DFT results

H_O in ferroelectric LiNbO3 (space group R3c) was studied in hybrid DFT (HSE06) (remark: the host's gap is unsure; this method missed its lab check), where its E_c − ε(+1/0) equals 0.75 eV.

Ni_i in diamond (C) (+1 charge state with 1 unpaired e⁻) was studied in r²SCAN + T-matrix (remark: not checked against measurements; leaves out scattering by the defect's spin or reorientation; rough, as its electronic state depends on the k-points; rough, as an atom is too loosely held to be harmonic), where its f_res,min from the phonon scattering phase shifts, sharp or broad resonance equals 1.2 THz.